At the r²SCAN level, Cl solute at the Cu Σ5(210)[001] STGB (fcc) (segregant areal density 1.17 nm^-2) (remark: this method missed its lab check) shows a segregation energy from its most stable site in bulk Cu (negative if bound) (most stable site) of -1.20 eV.